DFT results

At the r2SCAN with HSE06 band edges level, a Mg substitutional on Na in Sn2Na3ClF6 [R-3c] (Wyckoff position 6b at (0, 0, 0), most favourable chemical potential limit for the defect) shows a defect formation enthalpy with the Fermi energy at midgap of 0.36 eV.
According to r2SCAN, a Ti4La5O15(10-10) slab [P-3c1] (a half layer of O termination above La2TiO2) has a tensile surface stress τ averaged over in-plane directions of 0.0 N/m.
At the r2SCAN+rVV10 level, the (201) surface of bismuthinite (Bi2S3) [Pnma] (ending in S over 2 Bi) shows a calculated surface band gap of 1.33 eV.
According to HSE06, a pair made of the O vacancy and a N substitutional on O in C-type Sc2O3 (remark: N_O–v_O(+6) may not be converged) has an ε(6+/4+) − Ev of 0.80 eV and an Ec − ε(6+/4+) of 4.89 eV.
According to r2SCAN+rVV10, a PdS2O8(010) slab [C2/m] (2 O termination above PdS2O4) has a calculated surface band gap of 1.58 eV.
At the HSE06 level, a disordered solid solution of Sc0.75La0.25VO4 [I41/amd] shows a calculated band gap Eg of 4.17 eV.
According to r2SCAN with HSE06 band edges, a native O interstitial in KCa4B3O9 [Ama2] (in the growth environment that most promotes this defect) (remark: further charges may be stable) has a formation energy E_f of the defect with charge 0 for a Fermi level at the top of the valence band of 2.33 eV, a formation energy E_f of the defect with charge -1 for a Fermi level at the top of the valence band of 4.79 eV and a formation energy E_f of the defect with charge -2 for a Fermi level at the top of the valence band of 7.16 eV.
According to DD-RSH-CAM, the O vacancy in clinoenstatite (MgSiO3) [P21/c] (crystallographic site 4e, x/a = 0.39, y/b = 0.22, z/c = 0.51) (remark: further charges may be stable) has a no-phonon line energy for hole trapping by the defect in charge state -1 of 8.42 eV, a reorganisation energy λ for hole capture by a centre of charge -1 of 1.86 eV, an average vibrational quantum for hole capture by a center of charge -1 of 74 meV, a HR factor S, lower limit (h⁺ capture, charge state -1) of 25.1, a classical activation energy for non-radiative capture of a hole by the defect with charge -1 of 5.81 eV and a PL peak position for radiative hole capture by the -1 charge state of 6.57 eV.